- aluminium niobate (AlNbO<sub>4</sub>) [Cmmm], (010)-oriented surface, 6.6 Å film: optB86b-vdW E<sub>vac</sub> − E<sub>VBM</sub> 7.25 eV
- chalcopyrite CuGaSe2 [I-42d], (110) surface, 7.9 Å film: vdW-DF2 E<sub>vac</sub> − E<sub>VBM</sub> 5.31 eV
- ScAl3O6 [P-3m1], (10-10) surface, 5.4 Å film: DFT-HSE06 E<sub>vac</sub> − E<sub>VBM</sub> 7.56 eV
- 4H-tin(IV) sulfide, sheet, 2 layers: PBE+D3(BJ) E<sub>vac</sub> − E<sub>VBM</sub> 6.70 eV [experiment: SnS2 (P-3m1): ionisation energy = 6.54 eV]